Calculated properties

Within r²SCAN, CuAl2-type Ta2Ni (space group I4/mcm) is found to have a density of states within about 0.4 eV of the Fermi level of 0.849 states/eV per atom.

Within WC, NbMoAs2 (space group Pc) ((2+2) SL) is found to have a density of states within about 0.4 eV of the Fermi level of 0.527 states/eV per atom.

Within r²SCAN, Zr2Co2Pd (space group Immm) is found to have a density of states within about 0.4 eV of the Fermi level of 0.863 states/eV per atom.

CaMgLa2Ga8 (space group P-4m2) ((2+2) SL) was studied in HSE, where its density of states within about 0.4 eV of the Fermi level equals 0.440 states/eV per atom.

Ir2Ni3 (space group I4/mmm) was studied in r²SCAN, where its density of states within about 0.4 eV of the Fermi level equals 1.413 states/eV per atom.

BaSrMg6Ag4 (space group Pmma) ((2+2) SL) was studied in v2-sregTM, where its density of states within about 0.4 eV of the Fermi level equals 0.551 states/eV per atom.

CaGeN (space group P4/nmm) was studied in r²SCAN, where its density of states within about 0.4 eV of the Fermi level equals 0.158 states/eV per atom, its shear modulus (Hill average) equals 56.71 GPa, its Young's modulus (Hill average) equals 140.4 GPa, its elastic constant C11 equals 132.7 GPa, its elastic constant C12 equals 62.70 GPa and its elastic constant C13 equals 37.29 GPa.

ZnSnGePBi (space group P1) was studied in v2-sregTM, where its density of states within about 0.4 eV of the Fermi level equals 0.184 states/eV per atom.

Within HSE, Au8CuAgIn2 (space group Pmmm) ((1+1) SL) is found to have a density of states within about 0.4 eV of the Fermi level of 0.255 states/eV per atom.

Pt2Rh2CuAl3 (space group Pmmm) ((1+1) SL) was studied in r²SCAN, where its density of states within about 0.4 eV of the Fermi level equals 0.269 states/eV per atom.

Ti2In (space group Cmcm) was studied in HSE, where its density of states within about 0.4 eV of the Fermi level equals 0.613 states/eV per atom.

VZnAlGa (space group I-4m2) ((3+3) SL) was studied in r²SCAN, where its density of states within about 0.4 eV of the Fermi level equals 0.525 states/eV per atom.